Formula, Case, Functional, Defect formation enthalpy ΔHf [eV]
Hf3PtS8, "neutral Hf vacancy (site 1 of 2) in a sheet, 36-atom cell, from the pure elements", r²SCAN+D3(BJ), 10.07